DFT results

When a dangling bond of Si3≡Si• type near the Si(001)/SiO₂ interface (0.8 Å into the Si from interface 2) is calculated with TASK (remark: one site in one model; one charge is only metastable; the same calculation in HSE06 failed its lab check), the +1/0 CTL with respect to the VBM of Si is -0.43 eV.